Simulation summary

According to RPBE at r2SCAN's lattice, a phosphorus-on-nitrogen substitution complexed with an arsenic-on-nitrogen substitution in gallium(III) nitride (defect charge +1, C1 point symmetry) has an interatomic distance d_P–Ga from the defect P, averaged over 4 adjacent Ga atoms of 2.229 Å.

According to rev-vdW-DF2, CH3OH(ads) → CH2OH(ads) + H(ads) on Ru(0001) at a PF3 precoverage of 2.9 nm⁻² (surface cell area 1.02 nm²) (remark: this method missed its lab check on clean surfaces' barriers; any barrier to entering the layer is left out) has a transition-state energy relative to the gas-phase reactant of -0.22 eV.

At the hybrid DFT (HSE06) level, a hafnium-on-aluminum substitution complexed with a carbon-on-nitrogen substitution in aluminum nitride (charge -1, spin 1/2, about Cs symmetry, nucleus: Al with 4 N at 1.90 to 1.94 Å, 2.95 Å from the atom with the most spin, mean of 2 alike) shows an aluminum-27 nuclear quadrupole coupling eQV_zz/h of -1.78 MHz, an EFG asymmetry (Vxx − Vyy)/Vzz of 0.17, a N↑ − N↓ in the atom's Voronoi cell of 0.150 electrons, a s-projected spin magnetization within the atom's PAW sphere of 0.002 electrons, a Np↑ − Np↓ in the atom's PAW sphere of 0.019 electrons and a d-orbital spin population in the atom's PAW sphere of 0.017 electrons.

At the DFT (r2SCAN) level, a Ga atom (bonded to 5 O; 2.56 Å from the defect) at interstitial H (charge -1; as a hydroxyl; nearest metals Ga at 2.6 Å, In at 2.7 Å, In at 2.8 Å, In at 3.0 Å and In at 3.4 Å) in amorphous phase of In-Ga-Zn-O with 3:2:1 cation stoichiometry (remark: such values missed their lab check; a learned potential made the glass; it may ionize in a larger cell; metals trap two of the electrons, and in HSE06 such forms are almost never as stable as charge +1) shows a ⁷¹Ga quadrupole coupling constant (C_Q) of -27.2 MHz and an electric-field-gradient (EFG) asymmetry η of 0.36.

According to r2SCAN on PBEsol geometries, antisite disorder in MoSi2 (space group I4/mmm) (long-range order parameter 0.50, where 1 is ordered and 0 random, begun with parallel moments) (remark: run without spin, though such a defect may be magnetic; the lattice partly rebuilt itself on relaxing; a cell changed shape, which a film might not allow; this functional tends to overestimate metals' moments; relaxed without spin) has a g(EF), electronic density of states per atom at the Fermi level of 0.34 states/(eV atom) and an excess energy per atom over the defect-free crystal of 0.456 eV atom⁻¹.

At the DFT (PBEsol) level, the band of the rock of SiH2 bonded to Cl and Ge (one mode per cell) at the reacting site after the step SiH3Cl(g) → SiH2Cl* + H* (at neighbouring atoms of two dimers in one row (bare Si and bare Ge)) on clean Si(001)-2×1 (2.4 nm² cell) (remark: not checked against measurements; the product may have lower forms) shows an infrared band strength per cell for out-of-plane polarisation of 0.0 km/mol.

At the HSE06 ΔSCF on r2SCAN+rVV10 geometries level, a C atom (in C5H12CuSi; bonded to H, C, Si and Cu) of the adsorbed product of the step O-H* + Cu(hfac)(vtms) → O-Cu(vtms)* + Hhfac (vtms = vinyltrimethylsilane) on surface-hydroxylated m-HfO2(-111) (2.3 OH_t and 2.3 OH_br per nm²) (adsorption density 0.76 nm⁻²) (remark: not checked against measurements; the product may have lower forms; less sure, as electrons probably drifted into a level that the hole pulls down) shows a core-level C 1s binding-energy shift (relative to C bonded to H, C, Si and Cu in gaseous Cu(hfac)(vtms)) of -0.80 eV.

According to r2SCAN molecular dynamics, the recoil ejection of W from the surface of O-modified W(110) (3.5 O nm⁻² added to the bare surface) (W kicked along the outward surface normal, bonded to the surface by 10 W-W and 1 W-O bonds, 1.15 Å beneath the topmost atom, 0.85 nm² supercell, T = 0 K) (remark: not checked against measurements; the free atom's calculated spin isn't the real one's) has a residual outward Ek of escaped W (est., E_recoil = 12.17 eV) of 0.26 eV, a residual outward Ek of escaped W (est., E_recoil = 13.54 eV) of 0.36 eV, an estimated outward kinetic energy Ek retained by WO after ejection by a recoil of 14.28 eV of 0.66 eV and a residual outward Ek of escaped W (est., E_recoil = 15.07 eV) of 0.24 eV.

At the DD-r2SCAN level, a hydrogen interstitial defect complexed with a nitrogen-on-oxygen substitution in alpha-quartz silicon dioxide (N↑ − N↓ equivalent to 1 μB at q = +1 and 0 μB at q = 0) (remark: such values missed their lab check) shows an emission linewidth at 0 K for electron capture by the +1 charge state of 0.75 eV and an emission FWHM at 0 K for hole capture in charge state 0 of 0.73 eV.

At the transition-state theory on HSE06-D3(BJ)//r2SCAN+rVV10 level, the etch step (*N)(*O)2Si(NH2) + HCl(g) → (*O)2SiCl(NH2) + *NH (HCl breaking the Si-N back bond) on amorphous Si2N2O surface bearing 1.7 NH2 groups, 3.4 OH groups and 3.4 NH groups per square nanometer (reacting Si: initial d(Si-O) = 1.63, 1.64 Å, d(Si-N) = 1.71, 1.72 Å, 1.72 Å bond broken, 1.18 nm² supercell) (remark: r2SCAN+rVV10 missed its lab check on barriers; a proton is already shared or passed in the adsorbed state; its edge-sharing tetrahedra may be unusually reactive; one patch of a glass that a learned potential made; one site of one small amorphous model; the surface is metastable, as it has a lower form) shows a log10 of the rate constant in s⁻¹ for reaction from the adsorbed state at 25 °C of -10.3, a log10 of the rate constant in s⁻¹ for reaction from the adsorbed state at 250 °C of -0.3 and a log10 of the rate constant in s⁻¹ for reaction from the adsorbed state at 600 °C of 5.1.

At the RPBE//r2SCAN+rVV10 level, the ligand transfer F* + Sn(acac)2 → acac* + SnF(acac), which hands acac to a top Hf atom (originally bonded to 6 F) on HfF4(100) (1.52 nm² cell) (remark: r2SCAN+rVV10 missed its lab check on barriers; a lower path may exist; a more strongly bound state lies off this path; no saddle was found) shows an overall activation energy with desorption included, taken as the largest climb from any state to a later one of 0.42 eV.

At the LAK on r2SCAN geometries level, an O atom (of a hydroxyl; neighbours Zn at 1.97 Å (which has 4 O), Zn at 1.98 Å (4 O), Zn at 2.46 Å (5 O); H at 0.971 Å; 0.97 Å from the defect) at interstitial H (charge +1; as a hydroxyl; nearest metals Zn at 2.3 Å, Zn at 2.3 Å, Zn at 2.5 Å, Zn at 2.6 Å and Zn at 2.6 Å) in amorphous gallium zinc oxide with an atomic Ga:Zn ratio of 1:5 (remark: such values missed their lab check; a learned potential made the glass) shows a ¹⁷O quadrupole coupling constant (C_Q) of -6.24 MHz and an electric-field-gradient (EFG) asymmetry η of 0.72.

According to HSE06 on r2SCAN geometries, an In atom (bonded to 5 O; to 6 O without the defect; 2.39 Å from the defect) at an O vacancy (charge 0; the missing O was bonded to 2 In and 1 Ga; nearest metals Ga at 1.5 Å, In at 1.9 Å, In at 2.4 Å, In at 3.2 Å and Ga at 3.3 Å) in amorphous indium gallium oxide with an atomic In:Ga ratio of 2:1 (remark: such values missed their lab check, which had only other elements; a learned potential made the glass) has an indium-115 quadrupolar coupling C_Q of 167 MHz.

According to r2SCAN+rVV10, monoclinic ZrO2, space group P21/c, anion-doped with carbon (1.56% of anion sites) and containing 1.56% compensating oxygen vacancies (unstrained Zr32CO62 supercell) has an effective coordination number (ECN) of Zr of 6.6, an average first-shell bond length of Zr of 2.143 Å, an effective coordination number (ECN) of O of 3.4, an average first-shell bond length of O of 2.143 Å, an effective coordination number (ECN) of C of 3.9 and an average first-shell bond length of C of 2.159 Å.

According to DD-PBE0 on HSE06 geometries, C on Si's site next to Si on C's site in 4H-SiC (space group P63mc) (4H polytype, charge +1, spin 1/2, on the hexagonal site of C and the quasi-cubic site of Si, about Cs symmetry, nucleus: Si with 3 C at 1.86 to 1.87 Å and 1 Si at 2.21 Å, 2.21 Å from the atom with the most spin) has a N↑ − N↓ in the atom's Voronoi cell of 0.002 electrons.

According to r2SCAN on HSE06 geometries, a titanium-on-hafnium substitution complexed with a carbon-on-oxygen substitution in ordered Hf0.5Zr0.5O2 (space group No. 7) (polar orthorhombic phase, Hf and Zr in alternate (001) planes, charge +1, spin 1/2, on the O site with 2 Hf and 1 Zr at a mean 2.11 Å, about C1 symmetry, nucleus: Ti with 6 O at 1.96 to 2.33 Å and 1 C at 2.02 Å, part of the defect, 2.02 Å from the atom with the most spin) (remark: transition-metal guests' couplings missed their lab check; this charge is never the stable one; the orbital term is left out, and may be large; in a test radical the isotropic part was over 25% off the all-electron value) has an A_dip(⁴⁷Ti) (A∥ = A_iso + 2A_dip) of 0.28 MHz.

According to RPBE + defect scattering theory, the reconfigured defect derived from N substituting for Al in triniobium aluminide (space group No. 223) (remark: not checked against measurements; the lattice has imaginary phonons in one or more functionals; may not be converged with the cell's size; a host atom left its site as it relaxed; probably only metastable against splitting into two defects) has a Δρ0/c in the dilute limit of 53.3 μΩ cm per at.%.

According to DFT (r2SCAN), an O atom (bonded to 1 Ga and 2 Zn; 3.15 Å from the defect) at interstitial H (charge +1; as a hydroxyl; nearest metals Zn at 2.4 Å, Zn at 2.5 Å, Zn at 2.6 Å, Zn at 3.2 Å and Zn at 3.2 Å) in amorphous Ga-Zn oxide (Ga:Zn = 1:2) (remark: not checked against measurements; a learned potential made the glass; without the cell's charged background, about 0.2 eV higher per unit of positive charge; with the core hole its sign may differ) has an initial-state ΔBE(O 1s) vs. the O mean in the defect-free film of -0.43 eV and an initial-state O 1s core-level shift (CLS) from the same atom's binding energy in the pristine structure of -0.13 eV.

According to LAK on r2SCAN geometries, an In atom (bonded to 6 O at 2.12 to 2.59 Å) in amorphous indium zinc oxide with an atomic In:Zn ratio of 1:2 (pristine structure from quench run 4) (remark: such values missed their lab check, which had only other elements; a learned potential made the glass; the sign means little, as η is near 1) has an indium-115 quadrupolar coupling C_Q of -181 MHz.

At the hybrid DFT (HSE06) level, interstitial P in zinc-blende InP (space group F-43m) (net spin 0 μB at charge +1 and 1 μB at charge 0) (remark: other motions may carry the capture; one vibration describes it poorly; from an extrapolated curve; such barriers missed their lab check, and real ones can be far lower) shows an activation barrier for capture of a hole at charge 0, Marcus model of 0.00 eV.

At the r2SCAN-D4//ωB97X-D3(BJ) level, the reactant complex of the gas-phase protolysis MoOCl4 + CH3CH2OH → MoO(CH3CH2O)Cl3 + HCl (singlet) (remark: not checked against measurements) shows an enthalpy relative to the separated reactants at 298 K of -65.4 kJ mol⁻¹.

According to DFT (r2SCAN), a vacancy on an O site with H incorporated, near the interface of Al2O3 on In0.5Ga0.5As(001) with As termination (depth 2.8 Å into a-Al2O3 above interface 1, the upper In0.5Ga0.5As(001) face with As termination) (remark: one site in one model; one charge is only metastable; the glass itself may hold the carrier; includes a wider rearrangement of the stack; the same calculation in HSE06 missed its lab check) has a defect transition level (+1/-1) above EV of In0.5Ga0.5As of 0.49 eV.

At the LAK on r2SCAN geometries level, an O atom (of a hydroxyl; neighbours Zn at 1.98 Å (which has 4 O), Zn at 2.01 Å (5 O), Zn at 2.14 Å (5 O); H at 0.968 Å; 0.97 Å from the defect) at interstitial H (charge -1; as a hydroxyl; nearest metals Zn at 2.2 Å, Zn at 2.3 Å, Zn at 2.4 Å, Zn at 2.4 Å and Zn at 2.5 Å) in amorphous indium zinc oxide with an atomic In:Zn ratio of 1:5 (remark: such values missed their lab check; a learned potential made the glass; metals trap two of the electrons, and in HSE06 such forms are almost never as stable as charge +1; includes a lasting rearrangement of the glass) shows a ¹⁷O quadrupole coupling constant (C_Q) of -6.48 MHz and an electric-field-gradient (EFG) asymmetry η of 0.04.

At the PBEsol on HSE06 geometries level, an aluminum-on-zirconium substitution complexed with an aluminum-on-zirconium substitution in monoclinic zirconium dioxide (q = -1, S = 1/2, approximately C1 symmetry) (remark: this charge is never the stable one) shows a total spin population on the Al atoms of -0.01 electrons, a total spin population on the O atoms of 1.01 electrons and a total spin population on the Zr atoms of -0.01 electrons.

At the HSE06 on r2SCAN geometries level, an O atom (bonded to 3 In; 3.70 Å from the defect) at an O vacancy (charge +2; the missing O was bonded to 3 In; nearest metals In at 2.1 Å, In at 2.1 Å, In at 2.7 Å, Zn at 3.0 Å and In at 3.8 Å) in amorphous indium zinc oxide with an atomic In:Zn ratio of 5:1 (remark: such values missed their lab check; a learned potential made the glass) shows a ¹⁷O quadrupole coupling constant (C_Q) of 4.64 MHz.

At the HISS level, a carbon-on-oxygen substitution in zinc(II) oxide (M_tot = 0 μ_B at q = +6, M_tot = 1 μ_B at q = +5, metastable state at q = +6) (remark: one charge is never the lowest (negative U); an unsure charge correction; one vibration describes it poorly; such barriers missed their lab check, and real ones can be far lower) shows a ΔEb for hole capture, q = +5 (classical, from potential energy curves along the configuration coordinate) of 0.03 eV.

According to HSE06 ΔSCF on r2SCAN geometries, a hydrogen interstitial defect complexed with an oxygen vacancy defect in α-quartz germania (space group No. 152) (charge -1, atom: Ge with 3 O at 1.78 to 1.80 Å and 1 Ge at 2.51 Å, 1.5 Å from the defect) (remark: such values missed their lab check) has an EB(Ge 2p) − EB(Ge 2p, perfect crystal) of -1.31 eV.

At the r2SCAN+rVV10 level, a single Al adatom at an Ni-substituted B-type step of Al(111), with every second edge atom replaced by Ni (remark: this method missed its lab check on barriers; the adatom is metastable, as it's lower once it enters or rearranges the surface; a lower route may have been missed; probably depends on the cell's size; the clean slab's structure differs between functionals; the added element's arrangement is assumed) shows a step-descent barrier by hopping, from the upper step edge of 0.189 eV and an exchange barrier for interlayer transport down the step, measured from the upper-edge site of 0.189 eV.

At the ωB97M-V//r2SCAN+rVV10 level, the reaction Al* + 3 F* + 2 iPrOH(g) → Al vacancy + AlF(OiPr)2(g) + 2 HF(g) at a top Al atom (originally bonded to 5 F) on 5-coordinate surface site on α-AlF3(01-12) (1.92 nm² surface cell) (remark: r2SCAN+rVV10 missed its lab check on which materials etch) shows an energy of the overall reaction per atom removed of 6.37 eV.

According to DFT (r2SCAN), an O atom (bonded to 1 In and 2 Ga; 3.85 Å from the defect) at an O vacancy (charge 0; the missing O was bonded to 2 In, 1 Ga and 1 Zn; nearest metals In at 1.9 Å, Ga at 2.2 Å, Zn at 2.4 Å, In at 2.8 Å and Ga at 3.5 Å) in amorphous In-Ga-Zn oxide (In:Ga:Zn = 2:3:1) (remark: such values missed their lab check; a learned potential made the glass) has a ¹⁷O quadrupole coupling constant (C_Q) of 5.38 MHz and an electric-field-gradient (EFG) asymmetry η of 0.40.

At the PBEsol on HSE06 geometries level, interstitial W in alpha-Al2O3 (space group R-3c) (charge +2, spin 1, about S6 symmetry, nucleus: Al with 6 O at 1.78 to 2.18 Å, 2.31 Å from the atom with the most spin, mean of 2 alike) shows an aluminum-27 nuclear quadrupole coupling eQV_zz/h of -9.65 MHz and a N↑ − N↓ in the atom's Voronoi cell of 0.007 electrons.

At the rev-vdW-DF2 level, HfSSe (S-Hf-Se from the top) on HfS2 in the AbC AbC stacking (bottom-up stacking notation, uppercase anions, strained into a commensurate 1×1 cell) (remark: not checked against measurements) shows a Δφ (electrostatic potential in vacuum, above minus below) of -7.3 mV, an ω_shear (rigid layers) of 16.8 cm-1 and a rigid-layer LBM frequency of 31.5 cm-1.